| Crystal | Symmetry | Case | Functional | Calculated E_g [eV] | experiment |
|---|---|---|---|---|---|
| FeSeS | P2_1/c | - | HISS | 2.78 | - |
| BaSr2Au3Zn6Ga3 | Fmm2 | - | GGA-PBEsol | 0.00 | - |
| Li2GeO3 | Imm2 | - | HSE | 4.78 | Li2GeO3 (phase not stated): optical gap = 6.0 eV (approximate value, photoluminescence) |
| CoNi3Cu2 | Pmn2_1 | (100) surface plane, 4.9 Å film | HSE | 0.00 | - |
| Pd3In | P6_3/mmc | (0001) surface plane, 20.4 Å film | HISS | 0.00 | - |
| TiRu5Si4 | P4/mmm | (101) surface, 8.6 Å film | HISS | 0.00 | - |
| AgH3NBr | P2_1/m | - | HISS | 4.40 | - |
| Y5Sn3 | I4/mcm | - | HSE | 0.00 | - |